According to PBEsol, α-In2Se3-type monolayer Al2SeTe2 (Se-Al-Te-Al-Te, bottom to top) (optimized from a polar initial structure, lower metal tetrahedrally and upper metal octahedrally coordinated) (remark: not checked against measurements; rough, as the gap is nearly or fully closed; another form is lower than the polar one) has a valence band maximum relative to the vacuum above of -5.229 eV and a conduction band minimum relative to the vacuum above of -5.087 eV.